Simulation summary

Within PBE, Sn2GeSiO8 in Cmm2 (+3% biaxial strain in the (010) plane) is found to have a lattice parameter along the a axis of 6.680 angstrom, a lattice parameter b of 6.435 angstrom, a c-axis lattice parameter of 6.241 angstrom, a mass per unit volume of 5.770 g/cm^3, an average nearest-neighbor distance of 1.914 angstrom and a min. Ge–1NN distance of 1.929 angstrom.